Computed values

CoSi₂(111) without adsorbates, its outer trilayer consisting of one Co plane between two Si planes, Cl atom (in Cl3Hf; bonded to Hf) of reacted HfCl4 (split into Cl3Hf (on Co and Si) and Cl (on Co and Si)), at a coverage of 0.91/nm² | r²SCAN+rVV10 (remark: other products may be lower) | bonded Cl–Hf distance 2.33 angstrom | height above the topmost non-hydrogen atom of the adsorbate-free surface 3.5 angstrom
loss of one Cl atom from adsorbed Al(CH₃)Cl₂ to the Rh(211) surface, leaving Al(CH₃)Cl* and Cl* | r²SCAN+rVV10//rev-vdW-DF2 (remark: the same calculation in rev-vdW-DF2 missed its lab check; the slab's lower magnetic state isn't used) | transition-state energy relative to the adsorbed reactant 0.05 eV | saddle-point energy with respect to the gaseous reactant -3.25 eV
CsCl-type LaMg | RPBE + Boltzmann transport with electron-phonon scattering (remark: the same calculation in r2SCAN missed its lab check on Hall coefficients for a constant mean free path) | low-field ordinary Hall constant at 295 K (positive if hole-like) -1.79 ×10⁻¹⁰ m³/C | 295 K carrier Hall mobility (phonon scattering only) 3.5 cm²/(V s)
SiMe3(NMe2) adsorbed on Si(100)-(2×1), with one F on each dimer atom, molecular adsorption, coverage 0.85 nm⁻² | RPBE-D3//r²SCAN+rVV10 (remark: not checked against measurements) | adsorption energy, negative when adsorption is favourable -0.27 eV
alpha-quartz O₂Si, C-S pair (CO–SO), charge +1, C1 symmetry, local vibrational mode: the only one, in a phonon gap | r2SCAN | KE(defect C)/KE(mode) 0.78 | greater of the fractional contributions to the mode kinetic energy from the 2 Si neighbours 1.86 Å away from the C of the defect 0.09 | lesser of the fractional contributions to the mode kinetic energy from the 2 Si neighbours 1.86 Å away from the C of the defect 0.06 | inclination to the c axis of the motion of the carbon atom in the defect 51 deg
zinc blende Al₀.₆₇Sc₀.₃₃N doped with 8.33% In on the cation sites, unstressed, disorder represented by a single Al₂₈Sc₁₆In₄N₄₈ quasirandom cell | HSE06 on r²SCAN+rVV10 geometries (remark: not checked against measurements) | ΔEv relative to wurtzite (anion alignment) -0.16 eV | CBM relative to wurtzite CBM (aligned at the anions) -0.47 eV
the bcc Mo(001) / 28.5 O atoms per nm² / bcc Mo(001) junction, listed from the bottom up, close-packed rows parallel | PBEsol + Landauer transport (remark: the same calculation in r2SCAN missed its lab check on sharp joins of pure metals; an idealized interface; a lower structure may exist) | specific resistance 7.39 fΩ m² | average probability of electron reflection 90.4 % | ballistic Landauer conductance per unit area 0.1223 ×10¹⁵ S/m²
additional La atom dissolved in a-SiC:H (42% H), total charge +2, EF halfway between the band edges, sample mean over cells with the metal at each cell's lowest-energy site | r²SCAN+rVV10 on r²SCAN geometries (remark: not checked against measurements; the glass is a bond-switching model; charge or spin leaves the guest in some cells) | heat of solution relative to bulk La 1.61 eV | solution energy relative to a free La atom -2.60 eV